Computed values

Formula	Symmetry	System	Theory	Remark	Result	observed
hexagonal Mo1 S4 W1	P$\bar{6}$m2, hexagonal	neutral S vacancy ($\mathrm{V_{S}}$) (next to 3 Mo), +1.6% biaxial (0001) strain, 24-atom supercell, elemental reference states	rev-vdW-DF2	-	energy of formation 3.43 eV	-
trigonal C1 Nb1 W1	P3m1, trigonal	(11$\bar{2}$0) surface, 4.6 Å slab	PBEsol	-	specific surface energy 3.55 J/m^2	-
rhombohedral Ca2 I1 P1	R$\bar{3}$m, rhombohedral	(11$\bar{2}$0) surface, 8.6 Å slab	PET-MAD-S 1.6 (machine-learned potential)	-	specific surface energy 0.77 J/m^2	-
hexagonal Mo1 Se1 Te1	P$\bar{6}$m2, hexagonal	Nb atom occupying a Mo lattice site ($\mathrm{Nb_{Mo}}$) (next to 6 Se), 1-in-8 replacement	optB88-vdW	doubtful: it includes the strain energy of another functional's geometry	substitution energy E$_{sub}$ -0.92 eV	-
hexagonal C2 Nb4 P1 S1	P$\bar{6}$m2, hexagonal	(11$\bar{2}$0) surface, 8.3 Å slab	PBE	-	average nearest-neighbor distance ⟨d$_{NN}$⟩ 2.245 Å; vertical distance between the film's topmost and bottommost nuclei 7.277 Å; closest atom–atom distance 2.114 Å	-
orthorhombic LiCl (lithium chloride)	Immm, orthorhombic	biaxially strained by -2% in the (110) plane	PBEsol	-	length of lattice vector a 3.507 Å; unit cell dimension b 3.622 Å; length of lattice vector c 4.960 Å	-
tetragonal Mo3 W1	P4/mmm, tetragonal	(110) surface, 4.5 Å slab	PBE	-	average nearest-neighbor distance ⟨d$_{NN}$⟩ 2.575 Å; vertical distance between the film's topmost and bottommost nuclei 2.080 Å; closest atom–atom distance 2.574 Å	-
orthorhombic Hg2 S3 Se1 Zn2	Pmm2, orthorhombic	-	HSE06@PBE	-	calculated largest gap near E$_F$ 1.166 eV; calculated energy gap between occupied and unoccupied states 1.166 eV	-
hcp iron	P6$_3$/mmc, hexagonal	(0001) surface, 7.6 Å slab	EAM (force field)	-	specific surface energy 2.27 J/m^2	Fe (α (bcc), Im-3m): mean surface energy 2.2 J/m²
rock-salt zirconium nitride	Fm$\bar{3}$m, cubic	(001) surface, 11.5 Å slab	PBEsol	-	average DOS within approximately ±0.2 eV of the Fermi level 0.337 states/eV per atom	-
rutile HfO2	P42/mnm	-	PBE	-	mean clamped-ion dielectric constant 4.644; long-wavelength index of refraction (isotropic average) 2.155; n$_e$ − n$_o$ 0.136	HfO2 (phase not stated): electronic permittivity 4 (from refractive index squared), refractive index 1.95 (infrared)
C14 NbFe$_2$	-	-	PBEsol	doubtful	length of lattice vector a 4.700 Å; length of lattice vector c 7.732 Å	a = 4.837, c = 7.885 Å (MgZn2 type, X-ray diffraction)
trigonal Al2 Si2 Sr1	P$\bar{3}$m1, trigonal	(11$\bar{2}$0) surface, 10.4 Å slab	WC	doubtful: it includes the strain energy of another functional's geometry	specific surface energy 0.91 J/m^2	-
rhombohedral Li2 Nb1 O6 Ta1	R3, rhombohedral	Ti atom occupying a Ta lattice site ($\mathrm{Ti_{Ta}}$), 1-in-4 replacement	PBE	-	substitution energy E$_{sub}$ 2.38 eV	-
WMoO4Br4	Pm	sheet, 2 layers	rev-vdW-DF2	-	EA 6.00 eV	-
trigonal Al1 Ga3 H4 Si4 Sr4	P3m1, trigonal	-	PET-OMat-S (machine-learned potential)	-	modulus of rigidity (Hill average) 42.52 GPa; Young's modulus (Voigt–Reuss–Hill average) 99.89 GPa; elastic stiffness constant C$_{11}$ 137.6 GPa; elastic stiffness constant C$_{12}$ 32.10 GPa; elastic stiffness constant C$_{13}$ 22.68 GPa; elastic stiffness constant C$_{33}$ 63.85 GPa	-